According to transition-state theory on r2SCAN+rVV10 (no better than guessing on published processes), the initial uptake of bis(tert-butylimido)bis(dimethylamido)molybdenum after the inhibitor bis(dimethylamino)dimethylsilane (100 Pa; a layer with a one-molecule gap in each cell wherever it stays) on clean Mo(110) vs. a-Si₃N₄ bearing 4.3 NH₂/nm² and 4.3 NH/nm² (10 Pa precursor partial pressure) (remark: this method missed its lab check on sticking probabilities; first steps on ideal surfaces, not a film's selectivity; one patch of a glass that a learned potential made; the slab has a lower form; this approach missed its lab check on selectivity; uptake on Mo(110) is rough) has a base-10 logarithm of the uptake rate on Mo(110) relative to Si₃N₄ at 150 °C of 4.6.